## Bi2(SO4)(TeO3)2 (C2/c)
r²SCAN results
high-frequency dielectric constant: 4.20
ionic dielectric constant: 13.2
refractive index: 2.05
linear birefringence: 0.165
sub-gap reflectivity R: 0.118
electronic polarizability: 27.6 Å³ per formula unit

## beta-Al2TiO5 (Cmcm)
r²SCAN results
high-frequency dielectric constant: 3.85
ionic dielectric constant: 10.5
refractive index: 1.96
linear birefringence: 0.099
sub-gap reflectivity R: 0.105
electronic polarizability: 9.44 Å³ per formula unit
observed: refractive index = 2.06 (at 589 nm, greatest principal value)

## InGaAl₂O₆ (indium gallium aluminum oxide) (C2/c, #15)
r²SCAN results
high-frequency dielectric constant: 3.36
ionic dielectric constant: 6.85
refractive index: 1.83
linear birefringence: 0.099
sub-gap reflectivity R: 0.086
electronic polarizability: 12.2 Å³ per formula unit

## Rb2SiS3 (C2/m)
HSE06 results
high-frequency dielectric constant: 3.25
refractive index: 1.80
linear birefringence: 0.118
sub-gap reflectivity R: 0.082
electronic polarizability: 17.8 Å³ per formula unit

## BaMgO₂ (barium magnesium oxide) (Cmcm, #63)
HSE06 results
high-frequency dielectric constant: 3.45
refractive index: 1.86
linear birefringence: 0.019
sub-gap reflectivity R: 0.090
electronic polarizability: 6.76 Å³ per formula unit

## Rb₂OHBr (P2₁/m, #11)
HSE06 results
high-frequency dielectric constant: 2.41
refractive index: 1.55
linear birefringence: 0.012
sub-gap reflectivity R: 0.047
electronic polarizability: 9.74 Å³ per formula unit

## SnScO₂F (P4mm, #99)
HSE06 results
high-frequency dielectric constant: 4.20
refractive index: 2.05
linear birefringence: 0.138
sub-gap reflectivity R: 0.119
electronic polarizability: 9.06 Å³ per formula unit

## CaIn₂O₄ (calcium indium oxide) (Cmcm, #63)
r²SCAN results
high-frequency dielectric constant: 4.24
ionic dielectric constant: 13.7
refractive index: 2.06
linear birefringence: 0.052
sub-gap reflectivity R: 0.120
electronic polarizability: 11.0 Å³ per formula unit

## pyrite-type RuSe₂
HSE06 results
high-frequency dielectric constant: 13.3
refractive index: 3.65
linear birefringence: 0.000
sub-gap reflectivity R: 0.325
electronic polarizability: 10.2 Å³ per formula unit

## KMnPO4 (P-1)
r²SCAN+U and HSE06 results
high-frequency dielectric constant: 2.46
ionic dielectric constant: 4.91
refractive index: 1.57
linear birefringence: 0.025
sub-gap reflectivity R: 0.049
electronic polarizability: 8.21 Å³ per formula unit

## CoGa₂F₉ (cobalt gallium fluoride) (C2/m, #12)
r²SCAN+U and HSE06 results
high-frequency dielectric constant: 2.20
ionic dielectric constant: 4.57
refractive index: 1.48
linear birefringence: 0.040
sub-gap reflectivity R: 0.038
electronic polarizability: 11.0 Å³ per formula unit

## MgAgAsO₄ (I4̄, #82)
r²SCAN results
high-frequency dielectric constant: 2.86
ionic dielectric constant: 3.41
refractive index: 1.69
linear birefringence: 0.010
sub-gap reflectivity R: 0.066
electronic polarizability: 9.90 Å³ per formula unit

## Nd₂CoS₂O₁₄Te₂ (P1̄, #2)
HSE06 results
high-frequency dielectric constant: 3.14
refractive index: 1.77
linear birefringence: 0.106
sub-gap reflectivity R: 0.078
electronic polarizability: 30.3 Å³ per formula unit

## rock-salt NaCl (Fm-3m)
r²SCAN results
high-frequency dielectric constant: 2.41
ionic dielectric constant: 3.08
refractive index: 1.55
linear birefringence: 0.000
sub-gap reflectivity R: 0.047
electronic polarizability: 3.37 Å³ per formula unit
observed: electronic permittivity = 2.25 (cubic), refractive index = 1.544 (rocksalt, white light)

## C10H24CdCl2N4S2 (P-1)
r²SCAN and r²SCAN+rVV10 results
high-frequency dielectric constant: 2.72
ionic dielectric constant: 2.04
refractive index: 1.65
linear birefringence: 0.187
sub-gap reflectivity R: 0.060
electronic polarizability: 38.3 Å³ per formula unit

## Na₂Sr₇Al₆F₃₄ (sodium strontium aluminum fluoride) (C2/m, #12)
r²SCAN results
high-frequency dielectric constant: 2.08
refractive index: 1.44
linear birefringence: 0.008
sub-gap reflectivity R: 0.033
electronic polarizability: 38.9 Å³ per formula unit
ωLO,max: 715 1/cm